Simulation summary

When intermetallic ZrNi4Zn (#216) is calculated with PBE, the DOS near EF (about ±0.4 eV) is 0.683 states/eV per atom. We ran PBEsol on an In_Cu center (5-fold site) in Y-123 (YBa2Cu3O7) (16.7% In doping) and found that its DOS near EF (about ±0.4 eV) is 0.204 states/eV per atom. When a P_i⁰ center in ordered RuP0.5Sb0.5 (#31) (calculated in a cell of 32 atoms) is calculated with PBE, the DOS near EF (about ±0.4 eV) is 0.506 states/eV per atom. When a Bi_Ge center (next to 1 Ge and 3 Sn) in ordered Sn0.25Ge0.75 (#156) (1 of 27 replaced) is calculated with PBE+D3(BJ), the DOS near EF (about ±0.4 eV) is 0.159 states/eV per atom. We ran PBEsol on an As_Si center (next to 2 Nb, 6 Si and 4 Ta) in ordered Nb0.5Ta0.5Si (#25) (25% As doping) and found that its DOS near EF (about ±0.4 eV) is 0.492 states/eV per atom. When ordered PbGe2.5Si2.5 (#156) is calculated with PBEsol, the DOS near EF (about ±0.4 eV) is 0.122 states/eV per atom. When a neutral O vacancy (site 4 of 4) in CdSn5O6 (Pmm2) (24-atom cell) is calculated with r2SCAN+D3(BJ), the DOS near EF (about ±0.4 eV) is 0.110 states/eV per atom. We ran LDA on F substituting for O (6-fold site) in Sr2HfRuO6 (I4/m) (4.17% F) (remark: doubtful) and found that its DOS near EF (about ±0.4 eV) is 0.350 states/eV per atom, its spin polarisation of the electronic states near the Fermi level is -49.20 % and its total magnetization of the cell is 6.985 μB. When TaW2ZrS8 (Pmm2) is calculated with r2SCAN+D3(BJ), the DOS near EF (about ±0.4 eV) is 0.389 states/eV per atom. We ran PBE on an Al_Si center in ordered Ge2.5Si0.5C (#160) (1 of 4 replaced) and found that its DOS near EF (about ±0.4 eV) is 0.144 states/eV per atom. When an ultrathin sheet of ordered VTa0.5Nb0.5As2Br2 is calculated with optB86b-vdW, the DOS near EF (about ±0.4 eV) is 0.665 states/eV per atom, the spin polarisation of the electronic states near the Fermi level is -8.79 % and the largest on-site spin moment is 0.703 μB. When intermetallic IrRh2Sn (#139) is calculated with rSCAN (remark: doubtful), the DOS near EF (about ±0.4 eV) is 0.934 states/eV per atom. We ran vdW-DF-C09 on a Pt_Ni center in hcp Ni (#194) (6.25% Pt doping) and found that its DOS near EF (about ±0.4 eV) is 1.655 states/eV per atom, its spin polarisation of the electronic states near the Fermi level is -64.63 %, its total magnetization of the cell is 9.557 μB and its largest on-site spin moment is 0.646 μB. We ran PBE on an In_Ge center (site 4 of 5) in Ge5Si2C (#156) (20% In doping) and found that its DOS near EF (about ±0.4 eV) is 0.171 states/eV per atom. When SnSTe (#156) is calculated with PBE+D3(BJ), the DOS near EF (about ±0.4 eV) is 0.387 states/eV per atom. When In3PSb2 (#156) is calculated with PBE, the DOS near EF (about ±0.4 eV) is 0.076 states/eV per atom. When Pt (Fm-3m) is calculated with SCAN, the DOS near EF (about ±0.4 eV) is 1.383 states/eV per atom, the isotropically averaged Drude plasma energy is 9.319 eV and the directionally averaged resistivity–mean free path product is 3.456 10⁻¹⁶ Ω m². Experimentally, it has a plasma energy of 5.1 eV. We ran PBEsol on an O_N center (next to 6 Zr) in hafnium zirconium nitride (HfZr2N3) (#164) (8.33% O doping) and found that its DOS near EF (about ±0.4 eV) is 0.311 states/eV per atom. When a Ga_Al center (site 5 of 6) in intermetallic Ti2NbMoAl12 (#47) (1 of 24 replaced) is calculated with PBEsol, the DOS near EF (about ±0.4 eV) is 0.301 states/eV per atom. We ran SCAN on a Ta_Hf center (site 1 of 2) in calcium hafnium tin carbide (Ca3Hf3Sn2C2) (#115) (16.7% Ta doping) and found that its DOS near EF (about ±0.4 eV) is 0.426 states/eV per atom. We ran PBEsol on WC-type NbN and found that its DOS near EF (about ±0.4 eV) is 0.129 states/eV per atom. We ran r2SCAN on HfTa7C5 (R3m) and found that its DOS near EF (about ±0.4 eV) is 0.389 states/eV per atom. When a W_Ge⁰ center (next to 2 Ge, 3 Si and 5 W) in WGeSi (#38) (calculated in a cell of 24 atoms) is calculated with r2SCAN+SOC, the DOS near EF (about ±0.4 eV) is 0.278 states/eV per atom. We ran PBE on NbMoCN (P3m1) and found that its DOS near EF (about ±0.4 eV) is 0.370 states/eV per atom, its shear modulus (VRH average) is 184.6 GPa, its VRH Young's modulus is 465.4 GPa, its C11 is 572.7 GPa, its C12 is 210.6 GPa and its C13 is 184.1 GPa.